DFT results

## one adsorbed rhodium atom at a step with a triangular microfacet (B type) on the (111) surface of copper
RPBE results
remark: the adatom is metastable, as it's lower once it enters or rearranges the surface
adatom energy at the step bottom relative to the terrace: -0.880 eV